First-principles data

compound, space group, system, theory, result
orthorhombic Sc2SnO5(001) slab, Cmcm, 15.7 Å thick film, DFT-LDA, electron affinity χ 2.4 eV
InAlO3, P63/mmc, "(10-10) surface, 11.3 Å film", PBE0@PBE, calculated lowest direct bandgap 3.763 eV